r²SCAN on HSE06 geometries run on baddeleyite (O2Zr), F_O–La_Zr center, charge +1, spin 1/2, on the O site with 3 Zr at a mean 2.09 Å, about C1 symmetry, nucleus: Zr with 7 O at 2.03 to 2.47 Å, 2.06 Å from the atom with the most spin (remark: a lower, rearranged state exists) finished: ⁹¹Zr quadrupole coupling constant C_Q = 29.2 MHz, net unpaired spin inside the atomic Voronoi polyhedron = -0.014 electrons
r2SCAN run on amorphous InGaZnO_x (In/Ga/Zn molar ratio 1/4/1), O atom (bonded to 2 In, 1 Ga and 1 Zn; to 1 In, 1 Ga and 1 Zn without the defect; 3.81 Å from the defect) at an O vacancy holding one H (charge -1; as H on metal; the missing O was bonded to 1 In, 1 Ga and 1 Zn; nearest metals Zn at 2.2 Å, Ga at 2.2 Å, In at 2.5 Å, Ga at 2.8 Å and Zn at 3.1 Å) (remark: not checked against measurements; a learned potential made the glass; it may ionize in a larger cell; metals trap two of the electrons, and in HSE06 such forms are almost never as stable as charge +1; without the cell's charged background, about 0.2 eV higher per unit of positive charge; with the core hole its sign may differ) finished: O 1s binding energy shift without final-state effects, relative to the O average in the defect-free film = -0.28 eV, initial-state ΔBE(O 1s) vs. the same atom without the defect = -0.27 eV
RPBE run on AuSn in P63/mmc, NiAs structure, sheared on the (0001) plane in the [2-1-10] direction, all other stresses zero (remark: the same calculation in r2SCAN missed its lab check; in r2SCAN an instability sets in before the peak) finished: theoretical shear strength at the first true-stress peak = 2.98 GPa
HSE06 on r²SCAN+rVV10 geometries run on polar orthorhombic (Pca21) Hf0.5Zr0.5O2, (101) film at -2% biaxial strain, one quasi-random Hf16Zr16O64 cell, uniform polarization reversal with the polar and spacer layers swapping roles (remark: not checked against measurements; may be too low, as this method's own top may lie elsewhere) finished: ΔE_sw (switching barrier) = 21.2 meV per formula unit
PBEsol run on Si-site Sb at the coincidence heterointerface of CoSi2(111) (Si termination) with Ti(0001), A = 0.86 nm² per solute, coincidence lattice of 7:12 surface meshes, azimuthal rotation 10.9°, Ti strained by -2.2% and -2.2% (remark: the same calculation in r2SCAN missed its lab check; an idealized interface, with no sites tried inside the Ti; the partner has distorted; the fracture surfaces are metastable; the interface was relaxed in a higher electronic state; the conductor would break within itself first) finished: effect of solute on work of separation, per solute atom, Rice-Wang (positive = cohesion-enhancing, negative = embrittling), CoSi2-side fracture surface carrying the solute = -1.52 eV
r2SCAN run on AlTi in P4/mmm, chlorine trapped by the titanium vacancy (remark: not checked against measurements; run without spin, though r2SCAN would give the crystal moments) finished: common logarithm of the vacancy content per matrix atom that puts half of the Cl in Cl–vacancy complexes at 100 °C = -36.4, common logarithm of the vacancy content per matrix atom that puts half of the Cl in Cl–vacancy complexes at 400 °C = -20.8, common logarithm of the vacancy content per matrix atom that puts half of the Cl in Cl–vacancy complexes at 800 °C = -13.6
r2SCAN run on aluminum at the coincidence-lattice interface between the (111) face of Ir and the (001) face of TiN, substitutional at the Ir site under greatest compression, 1.02 nm² per solute, 16:11 supercell matching, rotation 4.3°, in-plane strain in TiN of 3.6% and 0.3% (remark: not checked against measurements; an idealized interface, with no sites tried inside the TiN) finished: energy of the segregated solute minus that of the solute on a substitutional site in bulk Ir = -0.14 eV
PBEsol run on supported Pd_4 cluster on bare c-TaN(100) with a distorted substrate, lowest-energy 2D structure, lying flat (remark: a soft, vacancy-free slab, unlike the real crystal) finished: shortest Pd-Pd internuclear distance in the cluster = 2.68 Å, shortest interatomic distance to N in the surface = 2.14 Å, cluster charge by Bader (QTAIM) partitioning = -1.14 e, sum of the Hirshfeld spin moments of the cluster atoms = 0.0 μ_B, energy to detach the cluster from the support with its shape held frozen (positive if bound) = 9.03 eV
transition-state theory on rev-vdW-DF2//r²SCAN+rVV10 run on NH2/NH-terminated β-Si3N4(10-10) (4.5 and 4.5 nm⁻², respectively), reaction N-H* + WF6 → N-WF5* + HF (first ligand exchange), simulation box cross-sectional area: 1.32 nm2 (remark: r2SCAN+rVV10 missed its lab check on barriers; other bonds change too) finished: log10 of the first-order rate constant in s⁻¹ for barrier crossing from the adsorbed state at 400 °C = 7.9
r²SCAN with HSE06 band edges run on ceria (CeO2) in Fm-3m, C on O's site (remark: a charge may not be stable; r2SCAN misplaces the host's 4f levels; the host's gap may be too narrow) finished: charge-state transition level (+4/+1) referenced to the VBM = 2.55 eV, charge-state transition level (+4/+1) under the CBM = 1.08 eV
r²SCAN+rVV10 run on vitreous LaAlO3, one Kr atom, solute at rest in its lowest-energy site in one amorphous cell, centred 1.92 Å from the nearest atom of the solute-free host, minimum solute–host separation r(Kr–O) = 2.87 Å (remark: a learned potential made the glass; bonds of the glass change) finished: highest harmonic eigenfrequency of the guest with the glass immobilised = 120 1/cm, ω_harm of the guest (2nd highest mode, fixed host) = 110 1/cm, 3rd largest harmonic wavenumber of the guest species with the host immobilized = 70 1/cm
r²SCAN on r²SCAN+rVV10 geometries run on bare (110)-oriented molybdenum surface, surface Mo atom (bonded to 10 Mo, and to 2 F of the adsorbate; level with the adsorbate-free surface's top heavy atom; one of 2 alike) beside reacted SF4 (split into S (on Mo) and 4 × F (on Mo)), adsorbate coverage of 0.89 per nm² (remark: other products may be lower) finished: Mo Bader charge (ground state) = 0.34 e, q_Bader(Mo) with the core hole (hole charge included) = -0.06 e
r²SCAN on HSE06 geometries run on α-Al2O3 in R-3c, Co on Al's site, charge +1, spin 1/2, about C3 symmetry finished: sum of Al atomic spin populations = 0.01 electrons, sum of Co atomic spin populations = 0.89 electrons, sum of O atomic spin populations = 0.10 electrons
TASK run on N on O's site near the interface of amorphous Al2O3 on amorphous InGaZnO4, 0.6 Å into the amorphous InGaZnO4 from interface 2, at a site bonded to 1 Al + 1 Ga + 1 In (remark: one site in one model; includes a wider rearrangement of the stack; not converged with the cell's size; an unsure charge correction; its depth differs with its charge; the same calculation in HSE06 missed its lab check) finished: effective correlation energy U_eff at charge state +4 = -0.10 eV, effective correlation energy U_eff at charge state +3 = -0.25 eV
r2SCAN run on AsGa in F-43m, ordered substitutional alloy with B occupying 1/8 of the Ga sites, charge-neutral Ga7BAs8 cell with F-43m symmetry, under [111] uniaxial tensile stress, remaining stresses zero (remark: the structure may change to another form before the highest stress) finished: interatomic distance of the most elongated B-As neighbor pair at 22.5% strain in tension = 3.918 Å
HSE06 run on wurtzite AlN in P63mc, Li on Al's site finished: nearest-neighbour Li–N distance, charge state +1 = 1.89 Å, displacement of Li from the lattice site in charge state +1 = 0.13 Å